We ran RPBE//rev-vdW-DF2 on atomic N adsorbed on Mo(110) precovered with 2.3 acac per nm² (1.75 nm² cell, acac: acetylacetonate) (remark: the same calculation in rev-vdW-DF2 missed its lab check on clean surfaces; the layer has a lower arrangement that the search missed) and found that its formation energy (against NH3(g) and H2(g)) is -0.47 eV.